DFT results

1. orthorhombic SnZrTe4 in Cmc21: DFT (LDA) (remark: doubtful: it includes the strain energy of another functional's geometry) ΔE_f -0.53 eV per atom
2. V2SSe3 in Pmm2: SOGGA (remark: doubtful: it includes the strain energy of another functional's geometry) ΔE_f -0.75 eV per atom